DFT results

1. ruthenium palladium germanide (RuPdGe) (P4/nmm): GGA-PBEsol calculated Eg 0.00 eV
2. Zr2WVSe8, sheet: DFT-LDA calculated Eg 0.00 eV